Simulation summary

Formula, System, Functional, Net spin on all the As atoms [electrons], Net spin on all the B atoms [electrons], Net spin on all the Ga atoms [electrons]
ZB gallium arsenide, "Ga vacancy neighboring B on the Ga site (VGa–BGa), charge state -1, S = 1, approximately Cs symmetry", PBEsol on HSE06 geometries, 1.65, 0.01, 0.34